First-principles data

Formula; System; Functional; in-plane strain perpendicular to the loading direction [%]
TaMoS₂Se₂; ultrathin sheet, uniaxially strained by +2% along a shortest lattice vector; DFT (r2SCAN); -0.544